Compound & Symmetry & Theory & Mean atomic volume [Å3/atom] \\
\hline
CaDy$_{16}$HfSe$_{8}$S$_{19}$ & No. 8 & r²SCAN & 27.2 \\
Ni3PtZn4 & Pmmm & r²SCAN & 12.3 \\
Ag$_{6}$Cd$_{3}$Sb$_{4}$Se$_{9}$S$_{3}$ & No. 146 & r²SCANh & 27.6 \\
Li$_{2}$AuPO$_{4}$ & No. 31 & HSE06 & 12.0 \\
Fe2Rh3Sn & Cmmm & r²SCAN & 14.4 \\
Zr2BeBN & R3m & PBEsol & 11.5 \\
Ca2C3 & I-43d & r²SCAN & 15.1 \\
MgHf$_{4}$TiCo$_{5}$Sb$_{5}$Te & No. 156 & r²SCAN & 18.9 \\